First-principles data

## TlV5Se8 [Cm]
r2SCAN results
remark: the magnetic order is undecided
maximum local moment m_max: 1.89 Bohr magnetons
saturation magnetisation μ_0M_s: 0.39 T

## Ca3YZn4 [P4/mmm], (1 1 1) surface plane
r2SCAN results
surface energy: 0.90 J m⁻²

## Y6Ga2N [Fm-3m]
r2SCAN results
average volume per atom: 23.9 Å3/atom

## Ruddlesden–Popper Sr3V2O7
r2SCAN+U results
compression modulus: 144 GPa

## Ag2HgSnTe2S2 [C2]
r2SCAN+rVV10 results
density: 6.29 g/cm^3
energy relative to competing phases: 59 meV/atom
E_coh: 2.92 eV/atom

## Ti3NbC4 [R-3m]
anisotropic Eliashberg theory in r2SCAN results
Tc (anisotropic Eliashberg, r2SCAN, any SOC correction included): 1.9 K

## AgZn2InS4 [I-4], (1 1 0) surface plane
r2SCAN results
surface energy: 0.80 J m⁻²

## Li2ZrTeO6 [R3]
r2SCAN results
hydrostatic piezoelectric coefficient dh: 5.4 pC/N
algebraically smallest principal piezoelectric strain constant under a polar-axis field: -0.8 pC/N
maximum shear-mode piezoelectric charge coefficient: 3.9 pC/N
maximum thickness-shear electromechanical coupling coefficient k²: 0.9 %

## Tl2CdSnTe4 [I-42m], temperature: 900, bands: hse06, carriers: holes, doping: 19
r2SCAN's bands fitted to HSE06's (with spin-orbit coupling) results
Eg used (HSE06+SOC): 0.68 eV

## Ca3Pd2Bi3 [Cmcm]
r2SCAN, for the best-conducting or the mean polarisation results
remark: above a zero of ε1 at 1.12 eV that is too damped to count
lowest plasmon energy (best-conducting or mean polarization): 12.41 eV

## MgAl2SnN4 [I-42m]
r2SCAN results
compression modulus: 171 GPa

## Ag2Nb4O11 [Cc]
Meep, on r2SCAN with the gap of HSE06 results
flat-lens zone efficiency at λ = 633 nm: 52.4 %